Calculated properties

Within r2SCAN-D4//ωB97X-D3(BJ), the gas-phase dissociative electron attachment e⁻ + Zr(NMe2)3(O2CH) → Zr(NMe2)3⁻ + O2CH (remark: not checked against measurements) is found to have an E<sub>th</sub> (thermochemical, 0 K) of 5.27 eV.

the gas-phase EI fragmentation pathway ZrCl<sub>4</sub>(OH<sub>2</sub>) + e⁻ → ZrCl<sub>3</sub>(OH<sub>2</sub>) + Cl⁺ + 2e⁻ was studied in CCSD(T)//ωB97X-D3(BJ) (remark: not checked against measurements), where its E<sub>th</sub> (thermochemical, 0 K) equals 17.66 eV.

the gas-phase dissociative electron attachment e⁻ + CoH(iPr-amd) → Co(iPr-amd)⁻ + H (iPr-amd: N,N'-diisopropylacetamidinato) was studied in B2GP-PLYP-D3(BJ)//ωB97X-D3(BJ) (remark: not checked against measurements; a ground state's spin is unsure), where its E<sub>th</sub> (thermochemical, 0 K) equals 2.78 eV.

the gas-phase ion-pair formation e⁻ + Zr(NMe2)3(O2CH) → Zr(NMe2)2(O2CH)⁺ + NMe2⁻ + e⁻ was studied in ωB97M-V//ωB97X-D3(BJ) (remark: not checked against measurements), where its E<sub>th</sub> (thermochemical, 0 K) equals 8.50 eV.

Within CCSD(T)//ωB97X-D3(BJ), the gas-phase dissociative electron attachment e⁻ + Al(CH2SiMe3)Cl2 → Al(CH2SiMe3)Cl + Cl⁻ (remark: not checked against measurements) is found to have an E<sub>th</sub> (thermochemical, 0 K) of 1.58 eV.

Within B2GP-PLYP-D3(BJ)//ωB97X-D3(BJ), the gas-phase dissociative ionization e⁻ + PH(NEtMe)2 → P(NEtMe)2⁺ + H + 2 e⁻ (remark: not checked against measurements) is found to have an E<sub>th</sub> (thermochemical, 0 K) of 8.40 eV.

Within CCSD(T)//ωB97X-D3(BJ), the gas-phase dissociative electron attachment e⁻ + YCl3(SMe2) → YCl2(SMe2) + Cl⁻ (remark: not checked against measurements) is found to have an E<sub>th</sub> (thermochemical, 0 K) of 2.21 eV.

the gas-phase dissociative ionization e⁻ + As(NH2)(NHtBu)2 → As(NH2)(NHtBu)⁺ + NHtBu + 2 e⁻ was studied in ωB97M-V//ωB97X-D3(BJ) (remark: not checked against measurements), where its E<sub>th</sub> (thermochemical, 0 K) equals 8.66 eV.

the gas-phase dissociative ionization e⁻ + Cr(CO)5(NCMe) → Cr(CO)4(NCMe) + CO⁺ + 2 e⁻ (NCMe: acetonitrile) was studied in B2GP-PLYP-D3(BJ)//ωB97X-D3(BJ) (remark: not checked against measurements), where its E<sub>th</sub> (thermochemical, 0 K) equals 15.76 eV.

Within CCSD(T)//ωB97X-D3(BJ), the gas-phase dissociative electron attachment e⁻ + SbPhCl2 → SbPhCl + Cl⁻ (remark: not checked against measurements) is found to have an E<sub>th</sub> (thermochemical, 0 K) of -0.16 eV.

Within ωB97M-V//ωB97X-D3(BJ), the gas-phase dissociative electron attachment e⁻ + AlCl2(hmds) → AlCl(hmds)⁻ + Cl (hmds: bis(trimethylsilyl)amido) (remark: not checked against measurements) is found to have an E<sub>th</sub> (thermochemical, 0 K) of 3.24 eV.

the gas-phase DEA channel WCl<sub>5</sub>(py) + e⁻ → Cl⁻ + WCl<sub>4</sub>(py) (py: pyridine) was studied in ωB97M-V//ωB97X-D3(BJ) (remark: not checked against measurements), where its E<sub>th</sub> (thermochemical, 0 K) equals -0.96 eV.

the gas-phase dissociative ionization e⁻ + MnCp(CO)(CNMe) → Mn(CO)(CNMe) + Cp⁺ + 2 e⁻ (CNMe: methyl isocyanide) was studied in ωB97M-V//ωB97X-D3(BJ) (remark: not checked against measurements; far from the other functionals; a ground state's spin is unsure), where its E<sub>th</sub> (thermochemical, 0 K) equals 12.06 eV.

the gas-phase dissociative ionization e⁻ + PMe2(NHtBu) → PMe2 + NHtBu⁺ (rearranged) + 2 e⁻ was studied in CCSD(T)//ωB97X-D3(BJ) (remark: not checked against measurements), where its E<sub>th</sub> (thermochemical, 0 K) equals 8.30 eV.

Within CCSD(T)//ωB97X-D3(BJ), the gas-phase dissociative ionization e⁻ + Sc(SiMe3)Cl2 → Sc(SiMe3)Cl⁺ (rearranged) + Cl + 2 e⁻ (remark: not checked against measurements) is found to have an E<sub>th</sub> (thermochemical, 0 K) of 11.16 eV.

the gas-phase dissociative ionization e⁻ + TiH(vinyl)3 → Ti(vinyl)3 + H⁺ + 2 e⁻ was studied in B2GP-PLYP-D3(BJ)//ωB97X-D3(BJ) (remark: not checked against measurements), where its E<sub>th</sub> (thermochemical, 0 K) equals 16.18 eV.

Within ωB97M-V//ωB97X-D3(BJ), the gas-phase dissociative electron attachment e⁻ + ScCp2(SiH3) → ScCp(SiH3) + Cp⁻ (remark: not checked against measurements) is found to have an E<sub>th</sub> (thermochemical, 0 K) of 2.60 eV.

the gas-phase dissociative electron attachment e⁻ + SiI(OMe)3 → SiI(OMe)2 + OCH3⁻ was studied in CCSD(T)//ωB97X-D3(BJ) (remark: not checked against measurements), where its E<sub>th</sub> (thermochemical, 0 K) equals 3.65 eV.

the gas-phase dissociative ionization e⁻ + Nb(O)Et3 → NbEt3 + O⁺ + 2 e⁻ was studied in r2SCAN-D4//ωB97X-D3(BJ) (remark: not checked against measurements), where its E<sub>th</sub> (thermochemical, 0 K) equals 21.62 eV.

the gas-phase dissociative electron attachment e⁻ + MnCp(CO)2(PF3) → MnCp(CO)(PF3)⁻ + CO was studied in PBE0-D3(BJ)//ωB97X-D3(BJ) (remark: not checked against measurements; the double hybrid and the other functionals disagree), where its E<sub>th</sub> (thermochemical, 0 K) equals 0.61 eV.

Within PBE0-D3(BJ)//ωB97X-D3(BJ), the gas-phase dissociative electron attachment e⁻ + Pt(MeCp)Me2(NH2) → Pt(MeCp)Me2⁻ + NH2 (remark: not checked against measurements) is found to have an E<sub>th</sub> (thermochemical, 0 K) of 0.57 eV.

Within B2GP-PLYP-D3(BJ)//ωB97X-D3(BJ), the gas-phase dissociative electron attachment e⁻ + NbF5(OMe2) → NbF4(OMe2) + F⁻ (remark: not checked against measurements) is found to have an E<sub>th</sub> (thermochemical, 0 K) of 2.07 eV.

Within ωB97M-V//ωB97X-D3(BJ), the gas-phase ion-pair formation e⁻ + HNMe2 → NMe2⁺ (rearranged) + H⁻ + e⁻ (parent molecule: dimethylamine) (remark: not checked against measurements) is found to have an E<sub>th</sub> (thermochemical, 0 K) of 8.92 eV.

Within r2SCAN-D4//ωB97X-D3(BJ), the ionizing electron–Cr(CO)<sub>4</sub>(OH<sub>2</sub>) collision producing Cr(CO)<sub>3</sub>(OH<sub>2</sub>) + CO⁺ + 2e in the gas phase (remark: not checked against measurements) is found to have an E<sub>th</sub> (thermochemical, 0 K) of 15.61 eV.